Crystal	Space group	Functional	Volume [Å^3/atom]
cubic Re3Sn	Pm-3n	PET-OMAD-S (machine-learned potential)	15.8